tetragonal K₂SnI₆ (potassium tin iodide) (space group I4/m) by r2SCAN+rVV10 (remark: the crystal is unstable) → iodine loss energy referenced to the elemental solid 0.20 eV per I atom
rhombohedral Ca₂SnI₃ (calcium tin iodide) (space group R3̄m) by r2SCAN+rVV10 (remark: the crystal is unstable) → iodine loss energy referenced to the elemental solid 2.05 eV per I atom
monoclinic La₂I₂Br (space group C2/m) by r2SCAN+D4 (remark: the crystal is unstable) → iodine loss energy referenced to the elemental solid 2.04 eV per I atom